DFT results

- Cd2SnGeP4 [I-4], Er on Cd's site, site 2c at 0 0.5 0.25, in the growth that favours it most: r²SCAN with HSE06 band edges defect formation energy E^f for a mid-gap Fermi level 1.44 eV
- Sr2CoSbO6 [C2/m], (111) surface, ending in 2 O over O, from the bulk band edges: r²SCAN+U IP 6.5 eV
- Bi2AsS2 [C2/m], F on S's site, site 4i at 0.33 0 0.42: HSE06 (+/0) defect level above the top of the valence band 0.68 eV, (+/0) defect level below the bottom of the conduction band 0.00 eV
- tetragonal Al2CS [I-42d, no. 122], point defect Va_{Al}: r²SCAN with HSE06 band edges (remark: further charges may be stable) zero-phonon transition energy for electron capture by the q = +2 defect 1.52 eV, Franck–Condon shift for electron capture at charge +2 0.44 eV, mean phonon energy ħω for electron capture at q = +2 61 meV, HR factor S, lower limit (e⁻ capture, charge state +2) 7.3, classical activation energy for non-radiative electron capture by a centre of charge +2 0.65 eV, peak photon energy emitted if electron capture by the +2 charge state is radiative 1.07 eV
- CaIrGe3 [I4mm], (001) surface, ending in half a plane of Ge over 2 Ge: r2SCAN work function φ 4.7 eV
- triclinic BaZnP2O7 (barium zinc pyrophosphate) [P-1, no. 2], point defect Cl_{O}, Wyckoff position 2i (0.3, 0.65, 0.43), at the chemical potential limit that most favours the defect: r²SCAN with HSE06 band edges formation energy at the VBM for charge state +1 -1.34 eV, formation energy at the VBM for charge state 0 3.55 eV, formation energy at the VBM for charge state -1 7.50 eV
- (10-10) trigonal Sn2HfBa3O9 surface [P-3m1, no. 164], terminated by a half layer of O, with BaSnO, 2 O and BaHfO beneath: r2SCAN O surface-atom displacement along the outward normal, referenced to the slab center 0.45 Å
- orthorhombic ScAgBaS3 [Pnma, no. 62], point defect Va_{Ag}: r²SCAN with HSE06 band edges (remark: further charges may be stable) unpaired-spin count for q = 0 1, unpaired-spin count for q = -1 0.00
- Ag2Cu2TeO6 [C2/m], (001) surface, ending in half a plane of Ag over 2 O, from the bulk band edges: HSE06 IP 4.8 eV
- tetragonal KBH4 (potassium tetrahydroborate) [P42/nmc, no. 137], point defect Va_{H}: r²SCAN with HSE06 band edges unpaired-spin count for q = +1 0.00, unpaired-spin count for q = 0 1, unpaired-spin count for q = -1 0.00
- ScAuGe [P63mc], (10-12) surface, ending in Ge over Au and 2 Sc: r2SCAN work function φ 4.3 eV
- (001) monoclinic Sr2BN2I surface [P21/m, no. 11], SrNI-terminated, with B beneath, from the bulk band edges: r2SCAN IP 4.4 eV